Computed values

Au1 Mg3 Zn2 (P4/mmm) / DFT-r2SCAN / mean Bader basin volume (Mg) 6.1 Å³ / mean Bader basin volume (Au) 31.1 Å³ / mean Bader basin volume (Zn) 27.5 Å³
ZrRh5In4 (P4/mmm) / DFT-r2SCAN / mean Bader basin volume (Zr) 12.5 Å³ / mean Bader basin volume (Rh) 18.7 Å³ / mean Bader basin volume (In) 15.3 Å³
Ge1 Rh3 Sm2 (R-3m) / DFT-r2SCAN / mean Bader basin volume (Sm) 17.3 Å³ / mean Bader basin volume (Rh) 19.3 Å³ / mean Bader basin volume (Ge) 16.0 Å³
Ba4 Lu1 O12 Pt3 (C2/m) / DFT-r2SCAN / mean Bader basin volume (Ba) 23.2 Å³ / mean Bader basin volume (Lu) 11.2 Å³ / mean Bader basin volume (Pt) 12.2 Å³ / mean Bader basin volume (O) 13.1 Å³
Ag1 Sb2 Sn1 Te4 (P2/m) / r2SCAN+rVV10 / mean Bader basin volume (Ag) 21.8 Å³ / mean Bader basin volume (Sn) 24.9 Å³ / mean Bader basin volume (Sb) 26.9 Å³ / mean Bader basin volume (Te) 33.6 Å³
Hf2CrPd9 (P4/mmm) / DFT-r2SCAN / mean Bader basin volume (Hf) 12.3 Å³ / mean Bader basin volume (Cr) 11.3 Å³ / mean Bader basin volume (Pd) 16.7 Å³
Au1 Cd3 Mg2 Sc2 (P-4m2) / DFT-r2SCAN / mean Bader basin volume (Sc) 12.4 Å³ / mean Bader basin volume (Mg) 6.5 Å³ / mean Bader basin volume (Au) 33.5 Å³ / mean Bader basin volume (Cd) 29.8 Å³
Ba2RhO4 (I4/mmm) / DFT-r2SCAN / mean Bader basin volume (Ba) 22.6 Å³ / mean Bader basin volume (Rh) 10.7 Å³ / mean Bader basin volume (O) 12.8 Å³
Ge3 Rh2 Sc3 (Cmcm) / DFT-r2SCAN / mean Bader basin volume (Sc) 11.6 Å³ / mean Bader basin volume (Rh) 21.5 Å³ / mean Bader basin volume (Ge) 20.8 Å³
Ga1 Ge1 Mo1 (Fdd2) / DFT-r2SCAN / mean Bader basin volume (Mo) 15.8 Å³ / mean Bader basin volume (Ga) 13.4 Å³ / mean Bader basin volume (Ge) 15.9 Å³
Cl6 Fr2 Gd1 K1 (Fm-3m) / r2SCAN+rVV10 / mean Bader basin volume (Fr) 46.7 Å³ / mean Bader basin volume (K) 18.9 Å³ / mean Bader basin volume (Gd) 15.7 Å³ / mean Bader basin volume (Cl) 36.3 Å³
Bi2 Ca1 In1 (P4/mmm) / r2SCAN+rVV10 / mean Bader basin volume (Ca) 15.1 Å³ / mean Bader basin volume (In) 28.3 Å³ / mean Bader basin volume (Bi) 36.0 Å³
Co1 Mo1 P1 (Pnma) / DFT-r2SCAN / mean Bader basin volume (Mo) 12.9 Å³ / mean Bader basin volume (Co) 9.9 Å³ / mean Bader basin volume (P) 13.0 Å³
In5 Mg1 Pt1 (P4/mmm) / DFT-r2SCAN / mean Bader basin volume (Mg) 8.2 Å³ / mean Bader basin volume (Pt) 25.4 Å³ / mean Bader basin volume (In) 25.8 Å³
Ca1 Ni4 P4 Y1 (P4/mmm) / DFT-r2SCAN / mean Bader basin volume (Ca) 11.8 Å³ / mean Bader basin volume (Y) 13.8 Å³ / mean Bader basin volume (Ni) 11.7 Å³ / mean Bader basin volume (P) 16.8 Å³
Ir2 Rh1 Ti1 (P4/mmm) / DFT-r2SCAN / mean Bader basin volume (Ti) 8.4 Å³ / mean Bader basin volume (Rh) 14.6 Å³ / mean Bader basin volume (Ir) 16.8 Å³
YPTe (Pnma) / DFT-r2SCAN / mean Bader basin volume (Y) 15.2 Å³ / mean Bader basin volume (P) 23.0 Å³ / mean Bader basin volume (Te) 34.5 Å³
Al2 Ba1 Mg2 (I4/mmm) / DFT-r2SCAN / mean Bader basin volume (Ba) 29.6 Å³ / mean Bader basin volume (Mg) 10.5 Å³ / mean Bader basin volume (Al) 43.6 Å³
Ac2 Co1 Si3 (Fmmm) / DFT-r2SCAN / mean Bader basin volume (Ac) 25.6 Å³ / mean Bader basin volume (Co) 18.7 Å³ / mean Bader basin volume (Si) 22.9 Å³
Cu1 Pd5 Se8 (F-43m) / DFT-r2SCAN / mean Bader basin volume (Cu) 15.7 Å³ / mean Bader basin volume (Pd) 17.0 Å³ / mean Bader basin volume (Se) 23.6 Å³
Cu1 S4 Y2 (P2_1/c) / DFT-r2SCAN / mean Bader basin volume (Y) 14.6 Å³ / mean Bader basin volume (Cu) 12.7 Å³ / mean Bader basin volume (S) 24.2 Å³
Al2 Ni5 Sc1 (I4/mmm) / DFT-r2SCAN / mean Bader basin volume (Sc) 9.6 Å³ / mean Bader basin volume (Ni) 15.4 Å³ / mean Bader basin volume (Al) 5.3 Å³
B4 Cr1 Zr1 (Pbam) / DFT-r2SCAN / mean Bader basin volume (Zr) 11.7 Å³ / mean Bader basin volume (Cr) 8.8 Å³ / mean Bader basin volume (B) 8.4 Å³
Ra1 Sr2 Te3 (P-3m1) / r2SCAN+rVV10 / mean Bader basin volume (Ra) 33.6 Å³ / mean Bader basin volume (Sr) 21.1 Å³ / mean Bader basin volume (Te) 55.1 Å³